HSE06@PBE gives a (110) slab of Li4NH (#88) (8.5 Å film) an ionization potential (IP) of 4.3 eV.

PET-OMAD-S (machine-learned potential) predicts that a (111) slab of cubic Sn3Y (13.4 Å film) has a surface formation energy of 0.5 J/m2.

PBE gives FePtPd (P1) an average DOS within approximately ±0.4 eV of the Fermi level of 0.795 states/eV per atom, a spin polarisation near the Fermi level of -46.68 % and a maximum local spin moment of 3.164 μB.

PBE+D3(BJ) gives Ta substituting for Hf (site 3 of 3) in Hf3ZrS3Se5 (P3m1) (1 in 9) (remark: doubtful: the moment doesn't fit the electron count, so bands are partly filled on this k-mesh) a total magnetic moment per cell of 0.586 μB and a maximum local spin moment of 0.207 μB.

PBE+D3 gives Cd2HgS2Se (#156) (remark: doubtful: it includes the strain energy of another functional's geometry) a ΔHf of -0.5 eV/atom.

PBE gives B2PN (#123) (remark: doubtful: the cell and its end members may not have kept one structure) a mixing energy relative to BP and BN in the Fm-3m structure of 515.5 meV per atom.

revPBE predicts that a substitutional arsenic impurity at the germanium site in zincblende Sn0.5Ge0.5 (6.25% As) has an average DOS within approximately ±0.4 eV of the Fermi level of 0.131 states/eV per atom.

MACE-MPA-0 (machine-learned potential) predicts that NbV2BC2 (#156) has a ΔHf of -0.5 eV/atom.